Calculations on an m-ZrO2 (111) slab in vacuum (P21/c, 5 cation layers) (with 1 × (3 O replaced by 2 N) on each face per 49 Å² cell) with r²SCAN+rVV10 (remark: not checked against measurements) yield a surface energy (mean of both faces, relative to the crystal and free NH3 and H2O at 0 K) of 3.25 J/m², an energy relative to the bulk monoclinic (P21/c) phase and free NH3 and H2O at 0 K of 1001.9 meV per cation, an energy change from the bare film (per 3 O replaced by 2 N, taking up NH3 and giving off H2O, negative if favorable) of 5.195 eV, a magnitude of the difference between its faces' vacuum levels of 0.00 eV and a change in ionisation energy from the bare film (from the bulk band edge, mean of both faces) of -0.61 eV. Calculations on a free-standing Hf0.5Zr0.5O2 slab (parent phase: polar orthorhombic Pca21, orientation: (101), cation layers: 12) (polar axis c, Hf and Zr in alternate planes, with 3 H2O taken up on each face and 1 × (H⁺ taken off on the positive face and H⁺ added on the negative face) per 37 Å² cell) with LDA on r²SCAN+rVV10 geometries (remark: not checked against measurements) yield a surface energy (mean of both faces, relative to the crystal and free H2O at 0 K) of -0.43 J/m², an energy relative to the bulk monoclinic (P21/c) phase and free H2O at 0 K of -39.9 meV per cation, an energy of the crystal that it was cut from relative to the bulk monoclinic (P21/c) phase of 43.3 meV per cation and an energy change from the bare film (per cell, taking up H2O, negative if favorable) of -12.009 eV.